{"compound": "(10-10) surface of β-Si3N4 terminated by NH2 (4.5 nm⁻²) and NH (4.5 nm⁻²)", "system": "etch step (*N)2Si(OH)2 + H2O(g) → (*N)Si(OH)3 + *NH (H2O breaking the Si-N back bond, with a neighbouring group of the surface as the proton's relay; once the site has reacted with 1 H2O), in-plane cell area of 1.32 nm²", "method": "HSE06-D3(BJ)//r2SCAN+rVV10 with a CCSD(T) cluster correction", "remark": "r2SCAN+rVV10 missed its lab check on barriers", "activation barrier (from the adsorbed state) [eV]": 2.06, "transition-state energy (relative to the separated reactants) [eV]": 1.47, "reverse barrier [eV]": 1.67}
{"compound": "LiF surface with (100) orientation", "system": "ligand transfer F* + NbCl5 → Cl* + NbFCl4, which hands Cl to a top Li atom (originally bonded to 5 F), cell area 1.18 nm²", "method": "RPBE//r2SCAN+rVV10", "remark": "r2SCAN+rVV10 missed its lab check on barriers; a higher saddle may lie on the way; a lower path may exist", "activation barrier (from the adsorbed state) [eV]": 0.55, "transition-state energy (relative to the separated reactants) [eV]": 0.60, "reverse barrier (from the adsorbed products) [eV]": 0.12, "overall barrier (largest rise from any state to a later one, desorption included) [eV]": 0.60}
{"compound": "α-cristobalite SiO2(101) with 4.9 single silanols per nm²", "system": "reaction Si-O-H* + GaMe3 → Si-O-GaMe2* + CH4 (next cycle's ligand exchange; following O-H* + SiCl4 → O-SiCl3* + HCl and then O-SiCl3* + H2O → O-SiCl2(OH)* + HCl and then O-SiCl2(OH)* + H2O → O-SiCl(OH)2* + HCl and then O-SiCl(OH)2* + H2O → O-Si(OH)3* + HCl; the grafted Si is bonded to one O of the surface), 1.63 nm² cell", "method": "HSE06-D3(BJ)//r2SCAN+rVV10", "remark": "r2SCAN+rVV10 missed its lab check on barriers", "activation barrier (from the adsorbed state) [eV]": 0.80, "transition-state energy (relative to the separated reactants) [eV]": -0.05, "reverse barrier (from the adsorbed products) [eV]": 1.52, "overall barrier (largest rise from any state to a later one, desorption included) [eV]": 0.80}
{"compound": "Si(001)-(2×1):H surface with SB steps of the rebonded type, bare only at the reaction site", "system": "reaction Cl* + H* → HCl(g) (recombinative desorption) at the two atoms of the upper terrace's last dimer (Si-Cl and Ge-H), surface supercell of 4.73 nm²", "method": "r2SCAN+rVV10", "remark": "this method missed its lab check on barriers; no saddle was found", "activation barrier [eV]": 2.64}
{"compound": "(2×1)-reconstructed Si(100) surface with each dimer atom capped by a single H", "system": "etch step (*Si)2(*SiH)Si• + NF3(g) → (*Si)2(*SiH)SiF + NF2(g) (the dangling bond taking F from NF3), in-plane cell area of 1.18 nm²", "method": "HSE06-D3(BJ)//r2SCAN+rVV10 with a CCSD(T) cluster correction", "remark": "this method missed its lab check on barriers; semilocal DFT tends to lower or remove radicals' barriers", "activation barrier (from the adsorbed state) [eV]": 0.34, "transition-state energy (relative to the separated reactants) [eV]": 0.23, "reverse barrier (from the adsorbed products) [eV]": 3.70, "overall barrier (largest rise from any state to a later one, desorption included) [eV]": 0.34}
{"compound": "otherwise clean Ge(001)-2×1 under −1.5% in-plane strain", "system": "reaction SiH2Cl* → SiH2* + Cl* (decomposition of an adsorbed fragment; the group's Cl moves to a surface Ge atom that is three or more bonds from its site, and its Si atom bonds to a surface Ge atom that is two bonds from its site) at the two atoms of one dimer (Ge-SiH2Cl and Ge-Cl), surface supercell of 2.48 nm²", "method": "RPBE//r2SCAN+rVV10", "remark": "r2SCAN+rVV10 missed its lab check on barriers; a state with two lone dangling bonds may have a lower, spin-polarized form; the reference surface relaxed to a lower form", "activation barrier [eV]": 1.23, "reverse barrier [eV]": 0.55}
{"compound": "amorphous GeSe", "system": "reaction Ge-Ge + H2O → Ge-OH + H-Ge of one molecule with one Ge-Ge bond, at one 2.56 Å bond picked as typical, with the attacked Ge bonded to 1 Se and 2 Ge, and the leaving Ge to 1 Se and 3 Ge at angles of 98°, 128° and 132° to the bond", "method": "PBE0-D3(BJ) on r2SCAN+rVV10 geometries", "remark": "barely checked against measurements; a learned potential made the glass; other bonds change too; probably about 0.2 eV too low, to judge by coupled cluster on molecules; includes the molecule's move from another atom, where it may react more easily; the attacked bond doesn't fully break", "activation barrier (from the molecule's lowest state beside the bond) [eV]": 1.81}
{"compound": "GaF3(01-12) with one added GaF3 unit", "system": "ligand transfer F* + SiCl4 → Cl* + SiFCl3, which hands Cl to the added Ga atom (originally bonded to 6 F), cell area 2.01 nm²", "method": "r2SCAN+rVV10", "remark": "this method missed its lab check on barriers; the barrier may be largely the molecule's release from another site", "activation barrier (from the adsorbed state) [eV]": 0.76, "transition-state energy (relative to the separated reactants) [eV]": 0.04, "reverse barrier (from the adsorbed products) [eV]": 0.33}
{"compound": "clean GaSb(110)", "system": "reaction Zn(C2H5)2(g) → ZnC2H5* + C2H5* (dissociative adsorption; ZnC2H5 goes to the Sb atom and C2H5 to the Ga atom) at two bonded surface atoms (bare Ga and bare Sb), 1.58 nm² cell", "method": "rev-vdW-DF2//r2SCAN+rVV10", "remark": "r2SCAN+rVV10 missed its lab check on barriers", "activation barrier (from the adsorbed state) [eV]": 0.22, "transition-state energy (relative to the separated reactants) [eV]": -0.42, "reverse barrier [eV]": 0.68, "overall barrier (largest rise from any state to a later one) [eV]": 0.22}
{"compound": "(100)-oriented NiO with a clean surface", "system": "ligand transfer O* + SF4 → O-SF3* + F*, which hands F to a top Ni atom (originally bonded to 5 O), cell area 1.38 nm²", "method": "RPBE//r2SCAN+rVV10", "remark": "not checked against measurements; a lower path may exist", "activation barrier (from the adsorbed state) [eV]": 0.39, "transition-state energy (relative to the separated reactants) [eV]": 0.60, "reverse barrier [eV]": 0.44, "overall barrier (largest rise from any state to a later one) [eV]": 0.60}
{"compound": "diamond(001)-2×1 with the rest of the surface covered by H", "system": "reaction Br* + H* → HBr(g) (recombinative desorption) at the two atoms of one dimer (C-Br and C-H), surface supercell of 1.01 nm²", "method": "r2SCAN+rVV10", "remark": "this method missed its lab check on barriers; a higher saddle may lie on the way; a lower path may exist; the products lie above the transition state; the saddle covers only part of the step; the saddle may be that of another motion; the surface rearranged as it relaxed", "activation barrier [eV]": 2.88, "overall barrier (largest rise from any state to a later one, desorption included) [eV]": 3.28}
{"compound": "hydroxylated β-Ga2O3(010), with 5.8 terminal OH and 5.8 bridging OH per nm²", "system": "reaction OH* + H2O2 → OOH* + H2O (surface group's replacement), 1.37 nm² cell", "method": "RPBE//r2SCAN+rVV10", "remark": "not checked against measurements", "activation barrier (from the adsorbed state) [eV]": 0.41, "transition-state energy (relative to the separated reactants) [eV]": 0.09, "reverse barrier (from the adsorbed products) [eV]": 0.17}
{"compound": "hydroxylated anatase TiO2(001) with 4.7 terminal OH/nm²", "system": "reaction O-Ti(OMe)3* + H2O → O-Ti(OH)(OMe)2* + MeOH (co-reactant's ligand exchange; following O-H* + Ti(OMe)4 → O-Ti(OMe)3* + MeOH; the grafted Ti is bonded to one O and one OH of the surface), surface supercell of 1.28 nm²", "method": "ωB97M-V//r2SCAN+rVV10", "remark": "r2SCAN+rVV10 missed its lab check on barriers; a higher saddle may lie on the way; the barrier may be largely the molecule's release from another site; the saddle covers only a later part of the step", "activation barrier (from the adsorbed state) [eV]": 0.92, "transition-state energy (relative to the separated reactants) [eV]": 0.15, "overall barrier (largest rise from any state to a later one, desorption included) [eV]": 1.39}
{"compound": "a-InGaZnO4 surface with an areal OH density of 6.9 × 10¹⁴ cm⁻²", "system": "reaction O-H* + Si2H6 → O-SiH3* + SiH4 (first ligand exchange), simulation cell of area 1.16 nm²", "method": "rev-vdW-DF2//r2SCAN+rVV10", "remark": "r2SCAN+rVV10 missed its lab check on barriers; one patch of a glass that a learned potential made", "activation barrier (from the adsorbed state) [eV]": 1.07, "transition-state energy (relative to the separated reactants) [eV]": 0.59, "reverse barrier (from the adsorbed products) [eV]": 1.93, "overall barrier (largest rise from any state to a later one, desorption included) [eV]": 1.07}
{"compound": "hydroxylated hexagonal La2O3(0001), with 10.0 OH per nm²", "system": "reaction O-H* + WF6 → O-WF5* + HF (first ligand exchange), 1.20 nm² cell", "method": "rev-vdW-DF2//r2SCAN+rVV10", "remark": "r2SCAN+rVV10 missed its lab check on barriers; a higher saddle may lie on the way; a more strongly bound state lies off this path; other bonds change too", "activation barrier (from the adsorbed state) [eV]": 0.92}
{"compound": "bridged organosilica glass (SiCOH) with 25% CH2 and 75% O bridges (simulated as Si32C16O48H32)", "system": "reaction Si-O + H2S → Si-SH + H-O of one molecule with one Si-O bond, at the bond site of the lowest-energy saddle point identified", "method": "r2SCAN on r2SCAN+rVV10 geometries", "remark": "barely checked against measurements; the glass is a bond-switching model; probably about 0.2 eV too low, to judge by coupled cluster on molecules", "activation barrier (from the molecule's lowest state beside the bond) [eV]": 1.60}